Crystal  System  Functional  Remark  ¹¹⁵In nuclear quadrupole coupling constant (C_Q) [MHz]
amorphous In-Ga-Zn-O (In:Ga:Zn = 2:3:1)  In atom (bonded to 4 O; 3.12 Å from the defect) at an O vacancy holding two H (charge +2; as one H on metal and a hydroxyl; the missing O was bonded to 1 In and 2 Ga; nearest metals Ga at 1.9 Å, In at 2.1 Å, Ga at 2.5 Å, In at 3.1 Å and Ga at 3.5 Å)  LAK on r²SCAN geometries  such values missed their lab check, which had only other elements; a learned potential made the glass  192